monoclinic NiSr2 (C2/m) by r2SCAN+rVV10 => total DOS at the Fermi energy 0.45 per eV per atom, γ_band 3.18 mJ/(mol K²)
cubic GaCoFeZr (F-43m) by DFT-r2SCAN => total DOS at the Fermi energy 0.43 per eV per atom, γ_band 4.00 mJ/(mol K²)